Simulation summary

Task: estimate the DFT-LDA result for monolayer NbOCl₂ in the NbOI₂ structure (in a form that is antipolar, with alternate rows of cells reversed, on the polar form's lattice) (remark: not checked against measurements).
Answer: relative energy vs. the polar state 0.4 meV per 8-atom cell

Q: What does r²SCAN+rVV10//rev-vdW-DF2 give for the CoH(PF₃)₃ adsorbate on the Co/Si-terminated CoSi(100) facet (remark: the same calculation in rev-vdW-DF2 missed its lab check; the energy of spin polarization is rev-vdW-DF2's; the slab's lower magnetic state isn't used)?
A: The ΔE_form (ref. Co(s), HF(g), PH₃(g), H₂(g)) is -8.51 eV.

Q: What does ωB97M-V//ωB97X-D3(BJ) give for the gas-phase dissociative electron attachment e⁻ + Ta(NEt)I3 → Ta(NEt)I2⁻ + I (remark: not checked against measurements; a ground state's spin is unsure)?
A: The thermochemical reaction threshold ΔE(0 K) is 1.71 eV.

Task: estimate the RPBE//r²SCAN+rVV10 result for the reaction CHO2* → H* + CO2 at a full inhibitor layer of HCOOH (bound by HCOOH → CHO2* + ½ H2; 5.6 per nm²) on bare TiN(100) (1.78 nm² cell) (remark: r2SCAN+rVV10 missed its lab check on layers' densities and losses).
Answer: ΔE_rxn to the adsorbed products 1.82 eV, reaction energy ΔE, products fully separated 1.85 eV and desorption energy E_des of the gas-phase product 0.03 eV

Task: estimate the r²SCAN+rVV10//rev-vdW-DF2 result for an adlayer of atomic Br on Mo(111) (1.2 nm² cell) (remark: the surface itself rearranges; at best metastable in rev-vdW-DF2).
Answer: average formation energy per adsorbate with respect to Br₂ gas, 11.6 adsorbates/nm² -2.07 eV

Task: estimate the r²SCAN ΔSCF on r²SCAN+rVV10 geometries result for a Cl atom (in C3H7Cl2Si; bonded to Si; accepting an H bond from O; one of 2 alike) of the adsorbed product of the step O-H* + Si(nPr)Cl3 → O-Si(nPr)Cl2* + HCl on hydroxylated (0001) surface of α-Al₂O₃ with a bridging OH density of 15.3 nm⁻² (adsorbate coverage of 0.73 per nm²) (remark: its lab check passed, but had no case like this; the product may have lower forms).
Answer: Cl 2p3/2 XPS peak position on a binding-energy scale zeroed at the adsorbate-free surface's vacuum level and calibrated with one measured line 203.93 eV

Task: estimate the PBEsol ΔSCF on r²SCAN+rVV10 geometries result for an N atom (bonded to 2 C and Ti, and to Ru of the surface; one of 3 alike) of intact adsorbed Ti(NMe2)4 on bare Ru(0001) (coverage 0.99 per nm²) (remark: not checked against measurements).
Answer: N 1s core-electron binding energy shift (ΔCEBE) referenced to N attached to 2 C and one Ti in gaseous Ti(N(CH3)2)4 after addition of the work function of the surface without adsorbates 0.97 eV

Q: What does rev-vdW-DF2 give for the surface reaction CH₃NHC* → CH₃NC* + H* on the Ni-terminated δ-Ni₂Si(100) surface (axes b < a < c) (remark: this method missed its lab check)?
A: The E_a from the adsorbed reactant is 1.07 eV.

Task: estimate the r²SCAN-D4//ωB97X-D3(BJ) result for the reaction MoO(OH)(g) + e⁻ → MoO⁺(g) + OH(g) + 2e⁻ (remark: not checked against measurements; a ground state's spin is unsure).
Answer: thermochemical reaction threshold ΔE(0 K) 12.56 eV

Q: What does PBE0-D3(BJ)/SMD//B3LYP-D4 give for the oxidation of the Si–Si bond in the silicon cluster model Si(SiH₃)₂(OH)-SiH₃ by HO₂⁻ in aqueous solution (1 further explicit water, etchant at 1 mol/L, an alternative to the lowest path found, multistep oxidation) (remark: this method missed its lab check; the vibrations don't confirm a saddle; with so few waters the separated reactants lie too high, so the etchant seems too reactive)?
A: The free energy of activation ΔG_act (25 °C, max. rise from reactants or any prior minimum) is 42.1 kJ/mol.

Task: estimate the HSE06//r²SCAN+rVV10 result for the reaction O(surface) + 2 HCl(g) → 2 Cl(surface) + H2O(g) on anatase TiO₂(101) following replacement of oxygen by chlorine on the bare surface, 5.2 O/nm² removed and 2 Cl added per O (1.16 nm² slab cell) (remark: not checked against measurements).
Answer: mean ΔE_rxn from zero up to this coverage -0.35 eV and incremental reaction energy, averaged from 3.4 per nm² up to this coverage 0.10 eV

Task: estimate the r2SCAN meta-GGA result for interstitial H near the interface of SiO2 on GaN(1-100) (5.7 Å into the GaN from interface 1, bonded to 1 Ga + 1 N at charge +1, bonded to 3 Ga at charge -1, Fermi level at the VBM of GaN, against H2 molecules) (remark: one site in one model; the H stays a proton, with its electrons on the stack's own atoms; not checked against measurements).
Answer: E^f (q = 0) 2.62 eV

Q: What does HSE06 on r²SCAN geometries give for a Ga atom (with a share of the trapped electrons; neighbours O at 1.91, 1.96 and 1.99 Å; nearest metal Ga at 2.80 Å; 1.75 Å from the defect) at an O vacancy (charge 0; the missing O was bonded to 2 Ga and 2 Zn; nearest metals Ga at 1.5 Å, Ga at 1.7 Å, Zn at 2.5 Å, Zn at 2.6 Å and Ga at 3.3 Å) in amorphous oxide of Ga and Zn in the atomic ratio 5:1 (remark: such values missed their lab check; a learned potential made the glass)?
A: The ⁷¹Ga QCC (C_Q) is -26.0 MHz and the asymmetry parameter η of the electric field gradient tensor is 0.57.

Task: estimate the ωB97M-V//ωB97X-D3(BJ) result for the dissociation of gaseous WF into W and F atoms (remark: not checked against measurements; a ground state's spin is unsure).
Answer: dissociation energy at 0 K 5.46 eV

Q: What does DFT (PBEsol) give for O at the Σ5 (310)[001] symmetric tilt grain boundary in fcc Cu (one solute atom per 0.81 nm²) (remark: only its sign in r2SCAN was checked against measurements)?
A: The solute-induced change in the work of separation per solute atom in the Rice-Wang model, lowest-energy site on either fracture surface (negative = embrittling) is -1.25 eV.

Q: What does B2GP-PLYP-D3(BJ)//ωB97X-D3(BJ) give for the gas-phase dissociation AlMe2(OAc) → AlMe(OAc) + CH3 (remark: not checked against measurements)?
A: The dissociation energy at 0 K is 3.63 eV.

Q: What does PBEsol on HSE06 geometries give for the P_C–v_C pair in 4H-carborundum (4H polytype, charge 0, spin 1/2, on the hexagonal site of C and the quasi-cubic site of C, about Cs symmetry, nucleus: C with 4 Si at 1.86 to 1.90 Å, 1.9 Å from the atom with the most spin, mean of 2 alike) (remark: this charge is never the stable one)?
A: The ¹³C Fermi contact term a is 4.77 MHz, the axial component b of the carbon-13 hyperfine tensor (A∥ = a + 2b) is 1.62 MHz and the integrated spin magnetization in the atom's Voronoi volume is 0.016 electrons.

Q: What does rev-vdW-DF2 give for NO-covered Hf/N-terminated HfN(100) (slab cell with a surface area of 1.03 nm²) (remark: not checked against measurements; the surface itself rearranges; at best metastable in rev-vdW-DF2; a structure isn't fully relaxed; may be far too high, as forms that rebuild the surface were set aside)?
A: The mean adsorption energy per adsorbate at 7.8 per nm² (negative values mean binding) is -2.42 eV.

Q: What does r²SCAN-D4/SMD//B3LYP-D4 with no outer waters give for ligand substitution in aqueous medium ([Ti(OH)₄(H₂O)₂] + C₃H₇NO₃ ⇄ [Ti(C₃H₆NO₃)(OH)₃(H₂O)] + 2 H₂O) (ligand, in any protonation state: L-serinate) (remark: not checked against measurements, and ωB97M-V/SMD's mean absolute error on binding constants is 8.1 log units)?
A: The log10 equilibrium constant (25 °C) is 7.5.

Q: What does r2SCAN meta-GGA give for a Ga atom (bonded to 4 O; 3.09 Å from the defect) at interstitial H (charge +1; as a hydroxyl; nearest metals Ga at 2.4 Å, Ga at 2.5 Å, Ga at 2.7 Å, Ga at 3.1 Å and Ga at 3.3 Å) in amorphous Ga2O3 (remark: such values missed their lab check; a learned potential made the glass; includes a lasting rearrangement of the glass)?
A: The ⁷¹Ga QCC (C_Q) is 29.0 MHz and the asymmetry parameter η of the electric field gradient tensor is 0.39.

Task: estimate the r²SCAN+rVV10//rev-vdW-DF2 result for the elementary step CH₃CO* + O* → CH₂CO* + OH* on Ir(211) (remark: not checked against measurements).
Answer: ΔE_r (each adsorbed species calculated separately) 0.32 eV

Task: estimate the r²SCAN-D4//ωB97X-D3(BJ) result for the gas-phase dissociative ionization e⁻ + ZrCl4(PMe3) → ZrCl3(PMe3) + Cl⁺ + 2 e⁻ (remark: not checked against measurements).
Answer: thermochemical reaction threshold ΔE(0 K) 17.72 eV

Q: What does PBEsol + Boltzmann transport with electron-phonon scattering give for rock-salt yttrium monosulphide [Fm-3m, #225] (remark: the same calculation in r2SCAN missed its lab check on Hall coefficients for a constant mean free path)?
A: The low-field Hall coefficient R_0 at T = 295 K is -2.29 ×10⁻¹⁰ m³/C and the phonon-limited Hall mobility μ_H at 295 K is 12 cm²/Vs.

Task: estimate the r²SCAN+rVV10 result for a Cl atom (in Cl4Si2; bonded to Si; Cl-Si 2.17 Å) of the adsorbed product of the step N-H* + N-Si(SiCl3)Cl2* → (N)2Si(SiCl3)Cl* + HCl (earlier: Si2Cl6 binds at N-H and loses Cl as HCl; SiCl3 = trichlorosilyl) on Si₃N₄(0001) (β phase, NH₂: 6.0 nm⁻², NH: 6.0 nm⁻²) (adsorbate coverage of 0.67 per nm²) (remark: the product may have lower forms).
Answer: height above the topmost non-hydrogen atom of the adsorbate-free surface 3.4 Å